[LAK] ordered Ga₀.₂₅Al₀.₇₅As₀.₂₅P₀.₅Sb₀.₂₅ (space group No. 38) (remark: doubtful: the cell isn't fully relaxed): effective mass of electrons = 0.15 m₀
[r2SCAN] Al3 As1 B1 P3 (space group No. 25), under biaxial strain of +1.5% in the (001) plane, other dimensions fixed: mean distance to the closest neighbouring atom = 2.230 angstrom, min. As–1NN distance = 2.412 angstrom, maximum first-shell As–neighbour separation r_max = 2.427 angstrom
[r2SCAN] Rh1 Zr1 (space group No. 62), in the ZrAl lattice: density of states N(E) averaged over approximately E_F ± 0.2 eV = 0.623 states/eV per atom
[HSE06] Cr5 Ta1 (space group No. 191): lowest optical phonon frequency at Γ (imaginary shown as negative) = 102.8 cm-1
[LDA] H6 Ir1 Li1 Sr1 (space group No. 216): E_f = -0.78 eV per atom
[HSE06+BSE] Ga2Al5InN8 (space group Pm): refractive index at λ = 589 nm from the Bethe–Salpeter equation = 2.358
[PBEsol] Ca1 Co1 O1 S1 (space group No. 36): E_f = -1.60 eV per atom
[PET-OMAD-S (machine-learned potential)] Ga1 Ge1 Na1 S3 Se1 (space group No. 1): transverse sound velocity v_t of the polycrystalline aggregate = 1.773 km/s, elastic Debye temperature θ_D = 202.5 K